First-principles data

bare TiN(111), ending in Ti, surface Ti atom (bonded to 3 N; level with the surface's top heavy atom; one of 12 alike) by r2SCAN ΔSCF on r2SCAN+rVV10 geometries (remark: its lab check passed, but had no case like this) -> Ti 2p3/2 binding energy shift relative to the substrate peak -0.80 eV, Ti 2p3/2 core-level shift excluding final-state screening, relative to the same line of the substrate -0.75 eV, core-hole screening contribution to the Ti 2p3/2 BE shift relative to the substrate signal -0.05 eV
the gas-phase reaction MoO2(acac)2 → MoO(acac)2 + O, acac: acetylacetonate by r2SCAN+rVV10//PBE0-D3(BJ) (remark: not checked against measurements; a ground state's spin is unsure) -> reaction enthalpy at 298 K 587.6 kJ mol⁻¹
gas-phase dissociative ionization e⁻ + Zn(OiPr)2 → Zn(OiPr)⁺ + OiPr + 2 e⁻ by r2SCAN-D4//ωB97X-D3(BJ) (remark: not checked against measurements) -> thermochemical threshold at 0 K 11.58 eV
clean Rh(111), reaction SiH2Cl* → SiH2* + Cl* (further dissociation; following SiH2Cl2 → SiH2Cl* + Cl*; the grafted Si is bonded to three Rh of the surface), 0.99 nm² surface cell by RPBE//r2SCAN+rVV10 (remark: not checked against measurements; its electronic state is in doubt; r2SCAN+rVV10's magnetism here may be an artefact) -> reaction energy ΔE -0.28 eV
a free-standing (111) film of 5 cation layers cut from monoclinic (P21/c) HfO2, with 6 H2O taken up on each face per 49 Å² cell by r2SCAN+rVV10 (remark: not checked against measurements; some molecules are loosely bound and turn easily; sensitive to the arrangement of H; the k-mesh can miss a band edge) -> E$_{vac}$ − E$_{CBM}$(bulk) averaged over both faces 1.46 eV
isolated Si⁰–Sc⁰ atom pair, lowest electronic state found, relative to the separated-atom limit by scalar-relativistic r2SCAN (remark: not checked against measurements) -> pair interaction energy at an interatomic distance of 1.6 Å 3.978 eV, pair interaction energy at an interatomic distance of 1.8 Å 0.228 eV, pair interaction energy at an interatomic distance of 2 Å -1.423 eV, pair interaction energy at an interatomic distance of 2.2 Å -2.061 eV
amorphous gallium-zinc oxide (1:5 Ga:Zn), Zn atom (bonded to 3 O and 1 H; to 4 O without the defect; 1.75 Å from the defect) at interstitial H (charge -1; as H on metal; nearest metals Zn at 1.6 Å, Zn at 1.7 Å, Zn at 2.2 Å, Zn at 2.8 Å and Zn at 3.2 Å) by HSE06 on r2SCAN geometries (remark: such values missed their lab check; a learned potential made the glass; usually not the lowest form at this charge; includes a lasting rearrangement of the glass) -> ⁶⁷Zn C_Q 22.2 MHz
Ta2Si (I4/mcm), antisite disorder, long-range order parameter 0.74, where 1 is ordered and 0 random by DFT-PBEsol -> typical nearest-neighbor distance d(Si–Si) 2.50 Å, typical d$_{NN}$(Si→Ta) 2.58 Å, typical nearest-neighbor distance d(Ta–Ta) 2.78 Å
amorphous indium-zinc oxide (1:1 In:Zn), metal with a share of the trapped electrons at interstitial H (charge -1; with two electrons trapped on metals) by r2SCAN ΔSCF (remark: not checked against measurements; a learned potential made the glass; without the cell's charged background, about 0.2 eV higher per unit of positive charge; some sites may ionize in a larger cell; most sites include a lasting rearrangement of the glass; most sites are probably less stable than at charge +1) -> Zn 2p XPS binding-energy shift from the element's average in the defect-free film (mean over 6 Zn-occupied sites) -0.01 eV, lowest shift in Zn 2p core-electron binding energy (ΔCEBE) among 6 zinc sites, measured from the zinc mean in the defect-free film -0.38 eV, Zn 2p chemical shift with respect to the average Zn 2p binding energy in the defect-free film, highest of 6 sites where that atom is zinc 0.21 eV
TaC (#225), vacancy-mediated migration of Co, at a C lattice site with a paired C vacancy, rich limits bounded by the pure elements or by spontaneously forming vacancies, no competing compounds included by PBEsol on r2SCAN geometries (remark: the same calculation in r2SCAN missed its lab check; diffusion in real samples may be far faster) -> activation energy of diffusion with equilibrium vacancies, Ta-rich 2.52 eV, activation energy of diffusion with equilibrium vacancies, C-rich 2.95 eV
isolated slab with 6 metal-atom layers built from bulk P21/c Hf$_{0.5}$Zr$_{0.5}$O$_2$ in the (100) orientation, strained +1.5% along both in-plane axes, Hf and Zr on alternating atomic planes, nothing adsorbed by r2SCAN+rVV10 (remark: not checked against measurements; the k-mesh can miss a band edge) -> ionisation potential averaged over the two faces 7.54 eV, electron affinity averaged over both surfaces 3.64 eV, calculated electronic band gap (counting any surface states) 3.91 eV
aqueous-phase oxidation of In(OH)$_2$(H$_2$O)-AsH$_2$ (a cluster representing InAs) at the In-As bond by the HO$_2$⁻ ion, microsolvated by 3 additional H2O, c(etchant) = 1 mol/L, oxidation in multiple steps by r2SCAN-D4/SMD//B3LYP-D4 (remark: this method missed its lab check; the metal has fewer neighbors than in many solids, so may react far more easily than its film; the metal may hold too few waters; ωB97M-V's barriers on metals are below measured ones) -> effective activation Gibbs energy at 25 °C (maximum rise above the lowest preceding minimum, reactants included) 65.5 kJ mol⁻¹, log₁₀(k$_{TST}$/s⁻¹) per bond (25 °C, [etchant] = 1 M) 1.3